Calculated properties

crystal	system	method	remark	E_des(etch product) [eV]
Cu(111) (one adatom)	reaction CuCl(NH3)* → CuCl(NH3)(g) at the added Cu atom (originally bonded to 3 Cu), 1.37 nm² cell	rev-vdW-DF2//r²SCAN+rVV10	not checked against measurements; a state may be metastable	1.53
fluorinated (101̄0)-oriented wurtzite ZnO, fluorine areal density 11.9×10¹⁴ cm⁻²	reaction Zn(dmae)2* → Zn vacancy + Zn(dmae)2(g) (dmae = 2-dimethylaminoethoxide) at a top Zn atom (originally bonded to 4 F and 1 O), 1.34 nm² cell	rev-vdW-DF2//r²SCAN+rVV10	not checked against measurements; the surface is metastable, as it has a lower form	3.15
CuCl₂(001) slab	reaction Cu(THF)2* + 2 Cl* → Cu vacancy + CuCl2(THF)2(g) at a top Cu atom (originally bonded to 4 Cl), 1.67 nm² cell	RPBE//r²SCAN+rVV10	not checked against measurements; a lower magnetic state may exist; a state may be metastable; its electronic state is in doubt	-0.07
am-Al₂O₃ with 7.2 F per nm² of surface	reaction Al(NMe2)* + 2 F* → Al vacancy + AlF2(NMe2)(g) at a top Al atom (originally bonded to 2 O and 2 F), 1.11 nm² cell	rev-vdW-DF2//r²SCAN+rVV10	not checked against measurements; one patch of a glass that a learned potential made; the surface is metastable, as it has a lower form	2.67
(110) face of alpha-PdCl₂	reaction Pd(NH3)2* + 2 Cl* → Pd vacancy + PdCl2(NH3)2(g) at a top Pd atom (originally bonded to 4 Cl), 1.55 nm² cell	HSE06-D3(BJ)//r²SCAN+rVV10	not checked against measurements	3.51
fluorinated monoclinic ZrO2(-111), with 18.0 F per nm²	reaction Zr(CO)* + 4 F* → Zr vacancy + ZrF4(CO)(g) at a top Zr atom (originally bonded to already come out onto the surface, 6.4 Å from its site, and has 6 F), in a rebuilt form of the surface, 1.33 nm² cell	ωB97M-V//r²SCAN+rVV10	not checked against measurements; a state may be metastable; the surface has many rebuilt forms, and lower ones may exist; the surface is metastable, as it has a lower form	2.81
bare anatase TiO2(101)	reaction Ti(acac)4* + 4 H* (on O) → Ti vacancy holding 4 H + Ti(acac)4(g) at a top Ti atom (originally bonded to 5 O), 1.55 nm² cell	RPBE//r²SCAN+rVV10	not checked against measurements; crowded by its periodic images	-0.59
bare MgO(100)	reaction MgCl2(TMEDA)* + 2 H* (on O) → Mg vacancy holding 2 H + MgCl2(TMEDA)(g) (TMEDA = tetramethylethylenediamine) at a top Mg atom (originally bonded to 5 O), 1.41 nm² cell	ωB97M-V//r²SCAN+rVV10	not checked against measurements; a state may be metastable	2.12
MgCl₂(101̄4) slab	reaction Mg(NMe3)* + 2 Cl* → Mg vacancy + MgCl2(NMe3)(g) at a top Mg atom (originally bonded to 5 Cl), 1.56 nm² cell	HSE06-D3(BJ)//r²SCAN+rVV10	not checked against measurements	3.21
SnF₄(001) slab	reaction Sn(SCH3)3* + F* → Sn vacancy + SnF(SCH3)3(g) at a top Sn atom (originally bonded to 6 F), 1.65 nm² cell	ωB97M-V//r²SCAN+rVV10	not checked against measurements; a state may be metastable	3.54
InF₃(011̄2) slab	reaction InI2* + F* → In vacancy + InFI2(g) at a top In atom (originally bonded to 6 F), 1.17 nm² cell	rev-vdW-DF2//r²SCAN+rVV10	not checked against measurements; a state may be metastable	3.10
LaF3(0001)	reaction LaH2* + F* → La vacancy + LaH2F(g) at a top La atom (originally bonded to 9 F), 1.33 nm² cell	HSE06-D3(BJ)//r²SCAN+rVV10	not checked against measurements	6.35
ZnF₂(110) slab	reaction Zn* + 2 F* → Zn vacancy + ZnF2(g) at a top Zn atom (originally bonded to 5 F), 1.65 nm² cell	HSE06-D3(BJ)//r²SCAN+rVV10	not checked against measurements	3.59
fluorinated (111) surface of cubic bixbyite Y₂O₃, 3.1 F atoms/nm²	reaction Y(hfac)* + 2 F* → Y vacancy + YF2(hfac)(g) at a top Y atom (originally bonded to 3 O and 3 F), 1.94 nm² cell	ωB97M-V//r²SCAN+rVV10	not checked against measurements; a state may be metastable	8.11
fluorinated β-Ga₂O₃(010), θ(F) = 11.6 nm⁻²	reaction Ga(CH3COO)3* → Ga vacancy + Ga(CH3COO)3(g) at a top Ga atom (originally bonded to 3 F and 2 O), 1.37 nm² cell	ωB97M-V//r²SCAN+rVV10	not checked against measurements; a state may be metastable; the surface is metastable, as it has a lower form	5.74
α-AlF₃(011̄2) plus one AlF₃ unit	reaction Al(SCH3)2* + F* → AlF(SCH3)2(g) at the added Al atom (originally bonded to 5 F), 1.92 nm² cell	rev-vdW-DF2//r²SCAN+rVV10	not checked against measurements	3.30
fluorinated m-HfO₂(1̄11) with 18.3 F/nm²	reaction Hf(Me2amd)* + 3 F* → Hf vacancy + HfF3(Me2amd)(g) (Me2amd = N,N'-dimethylacetamidinate) at a top Hf atom (originally bonded to already come out onto the surface, 6.3 Å from its site, and has 6 F), in a rebuilt form of the surface, 1.31 nm² cell	r²SCAN+rVV10	not checked against measurements; the surface has many rebuilt forms, and lower ones may exist; the surface is metastable, as it has a lower form	3.08
Co(0001) (one adatom)	reaction Co(tfac)* → Co(tfac)(g) (tfac = trifluoroacetylacetonate) at the added Co atom (originally bonded to 3 Co), 1.31 nm² cell	rev-vdW-DF2//r²SCAN+rVV10	not checked against measurements	3.12
adsorbate-free CuO(111)	reaction Cu(acac)2* + 2 H* (on O) → Cu vacancy holding 2 H + Cu(acac)2(g) at a top Cu atom (originally bonded to 3 O), 1.39 nm² cell	r²SCAN+rVV10	not checked against measurements; a state may be metastable; another spin state is close in energy; crowded by its periodic images; r2SCAN+rVV10 distorts this crystal's cell	2.75
HfF₄(100) slab	reaction Hf(OCH3)2* + 2 F* → Hf vacancy + HfF2(OCH3)2(g) at a top Hf atom (originally bonded to 6 F), 1.52 nm² cell	ωB97M-V//r²SCAN+rVV10	not checked against measurements; a state may be metastable	4.29
fluorinated m-ZrO₂(1̄11) with 18.0 F/nm²	reaction ZrI3* + F* → Zr vacancy + ZrFI3(g) at a top Zr atom (originally bonded to already come out onto the surface, 6.4 Å from its site, and has 6 F), in a rebuilt form of the surface, 1.33 nm² cell	RPBE//r²SCAN+rVV10	not checked against measurements; the surface has many rebuilt forms, and lower ones may exist; the surface is metastable, as it has a lower form	0.44
CoCl₂(101̄4) with a single CoCl₂ unit added	reaction Co(acac)* + Cl* → CoCl(acac)(g) at the added Co atom (originally bonded to 4 Cl), 1.49 nm² cell	rev-vdW-DF2//r²SCAN+rVV10	not checked against measurements	1.50
fluorinated (111) surface of cubic bixbyite In₂O₃, 3.4 F atoms/nm²	reaction In(NH3)* + 3 F* → In vacancy + InF3(NH3)(g) at a top In atom (originally bonded to 3 O and 3 F), 1.78 nm² cell	rev-vdW-DF2//r²SCAN+rVV10	not checked against measurements; a state may be metastable	4.85
HfF₄ in the amorphous phase	reaction Hf(hfac)4* → Hf vacancy + Hf(hfac)4(g) at a top Hf atom (originally bonded to 6 F), 1.39 nm² cell	RPBE//r²SCAN+rVV10	not checked against measurements; a state may be metastable; crowded by its periodic images; one site of one small amorphous model	-2.51
five-coordinate site of ScF₃(100)	reaction Sc(Me2amd)2* + F* → Sc vacancy + ScF(Me2amd)2(g) (Me2amd = N,N'-dimethylacetamidinate) at a top Sc atom (originally bonded to 5 F), 1.62 nm² cell	r²SCAN+rVV10	not checked against measurements; a state may be metastable; crowded by its periodic images; the vacancy's form may be peculiar to r2SCAN+rVV10	4.65
YF₃(010) slab	reaction Y(OCH3)3* → Y vacancy + Y(OCH3)3(g) at a top Y atom (originally bonded to 8 F), 1.66 nm² cell	RPBE//r²SCAN+rVV10	not checked against measurements; a state may be metastable	2.34
SrF2(111)	reaction SrH* + F* → Sr vacancy + SrHF(g) at a top Sr atom (originally bonded to 7 F), 1.29 nm² cell	ωB97M-V//r²SCAN+rVV10	not checked against measurements	6.61
Rh(111) (one adatom)	reaction Rh(hfac)2* → Rh(hfac)2(g) at the added Rh atom (originally bonded to 3 Rh), 1.55 nm² cell	rev-vdW-DF2//r²SCAN+rVV10	not checked against measurements; crowded by its periodic images; its electronic state is in doubt; r2SCAN+rVV10's magnetism here may be an artefact	4.01
MnCl₂(101̄4) slab	reaction Mn(CO)2* + 2 Cl* → Mn vacancy + MnCl2(CO)2(g) at a top Mn atom (originally bonded to 5 Cl), 1.58 nm² cell	rev-vdW-DF2//r²SCAN+rVV10	not checked against measurements; a state may be metastable; another spin state is close in energy	1.57
LiF(100) slab	reaction Li(CH3)* → Li vacancy + Li(CH3)(g) at a top Li atom (originally bonded to 5 F), 1.18 nm² cell	r²SCAN+rVV10	not checked against measurements	3.17
adsorbate-free CoO(100)	reaction Co(HCOO)2* + 2 H* (on O) → Co vacancy holding 2 H + Co(HCOO)2(g) at a top Co atom (originally bonded to 5 O), 1.42 nm² cell	HSE06-D3(BJ)//r²SCAN+rVV10	not checked against measurements; a structure isn't fully relaxed	3.13
NiCl₂(101̄4) slab	reaction Ni* + 2 Cl* → Ni vacancy + NiCl2(g) at a top Ni atom (originally bonded to 5 Cl), 1.44 nm² cell	HSE06-D3(BJ)//r²SCAN+rVV10	not checked against measurements	3.31